Calculated properties

compound, space group, theory, average volume per atom [Å³/atom]
LiNi2N (lithium nickel nitride), P4/mmm, DFT (r2SCAN), 13
Lu2CoRhO6 (lutetium cobalt rhodium oxide), P21/c, r2SCAN+U, 11
Ti-Ag compound Ti2Ag, I4/mmm, DFT (r2SCAN), 17
Er-Au compound Er11Au3, P21/m, DFT (r2SCAN), 27